Computed values

Compound  Space group  Case  Theory  Remark  M_tot per cell [Bohr magnetons]  max. atomic spin moment ms [Bohr magnetons]
ordered In0.5Ga0.5S  P-6m2  v_Ga (q = 0), 32 atoms/cell  PBE+D3(BJ)  doubtful: the moment doesn't fit the electron count, so bands are partly filled on this k-mesh  0.501  0.045